First-principles data

formula	space group	method	reflectance (450 nm) [%]	reflectance (550 nm) [%]	reflectance (633 nm) [%]	reflectance (650 nm) [%]
Ca₄AgAl intermetallic	P4/mmm, No. 123	r²SCAN	42	69	72	73
CuPt3O6	Cmmm	r2SCAN+U	35	31	38	38
La₆Ir₂SeS₃	C2/m, No. 12	r2SCAN+rVV10	36	27	20	19
Rh₄AsP	R3̄m, No. 166	r²SCAN	47	49	49	49